We ran PBE+D3(BJ) on HfSnSe2Te2 (space group Pm) and found that its energy of formation is -0.62 eV per atom.
We ran r2SCAN meta-GGA on a nanosheet of ordered Sn0.5Ge0.5Se0.5Te0.5 (space group Pmc21) (layer number N = 1) (remark: doubtful: it includes the strain energy of another functional's geometry) and found that its energy of formation is -0.10 eV per atom.
We ran PET-MAD-S 1.6 (machine-learned potential) on ordered Cd0.5Hg0.5Se0.5Te0.5 (space group P3m1) and found that its energy of formation is -0.45 eV per atom.
We ran rev-vdW-DF2 on PbFBr (space group P4/nmm) and found that its energy of formation is -1.85 eV per atom.
We ran DFT (PBEsol) on In6P3Sb2As (space group Cm) and found that its energy of formation is -0.12 eV per atom.
When Sb2SeS2 (space group Pnma) is calculated with r2SCAN+D3(BJ) (remark: doubtful: it includes the strain energy of another functional's geometry), the energy of formation is -0.34 eV per atom.
When orthorhombic zinc germanium dinitride (space group Pna21) is calculated with DFT (PBEsol) (remark: doubtful: it includes the strain energy of another functional's geometry), the energy of formation is -0.32 eV per atom.
When orthorhombic magnesium silicon nitride (space group Pna21) is calculated with BLYP, the energy of formation is -1.34 eV per atom.
When FeCoNi (space group Imm2) is calculated with DFT (PBEsol), the energy of formation is 0.02 eV per atom.
When rock-salt lanthanum monotelluride (space group Fm-3m) is calculated with DFT (PBEsol), the energy of formation is -1.60 eV per atom. In experiments on LaTe (Fm-3m), the formation enthalpy is -279.2 kJ/mol, or -1.447 eV/atom (298 K, Knudsen effusion mass spectrometry).
When IrInBi (space group F-43m) is calculated with PET-OMAD-S (machine-learned potential), the energy of formation is -0.04 eV per atom.
When NbMo2 (space group P-3m1) is calculated with DFT-LDA (remark: doubtful: it includes the strain energy of another functional's geometry), the energy of formation is -0.07 eV per atom.